Simulation summary

r²SCAN+rVV10 predicts that polar orthorhombic (Pca21) HfO2 with Sr on 6.25% of the cation sites and compensating vacancies on 3.12% of the O sites, with the dopants filling adjacent cation planes in turn, normal to the polar phase's c axis (stress-free, Hf30Sr2O62 cell, uniform polarization reversal with the polar and spacer layers swapping roles) has a mean travel of the anions relative to the cations of 0.520 Å and an effective charge of an anion over its travel of -1.94 e. PBEsol on rescaled r²SCAN geometries predicts that a free-standing 1.2 nm thick (10-10) film of TaSi₂ in P6₂22 (17 atomic layers, symmetric Si termination, as-cut d_12 = 0.66 Å to the subsurface Si layer, T = 300 K, I ∥ [0001]) (remark: not checked against measurements) has a ballistic conductance per width of 5.94 G₀/nm, a ballistic conductance per cross-sectional area of 0.386 ×10¹⁵ S/m², a ratio to the bulk's ballistic conductance per area of 1.12 and a ratio to the bulk's conductivity (at the same constant relaxation time) of 0.399.